[r²SCAN+rVV10] TmHI2 (R3m): splitting of the top two valence bands = 0.36 eV